{"compound": "tetragonal Ir4Co5", "space_group": "I4/mmm", "method": "r2SCAN meta-GGA", "electrons per atom (filled shells, Co 3d)": 7.6, "band centre from the Fermi level (filled shells, Co 3d) [eV]": -2.97, "electrons per atom (filled shells, Ir 5d)": 8.0, "band centre from the Fermi level (filled shells, Ir 5d) [eV]": -3.57}
{"compound": "orthorhombic CdCs2I3Br", "space_group": "Immm", "method": "r2SCAN+rVV10", "distance to the next valence band [eV]": 0.00}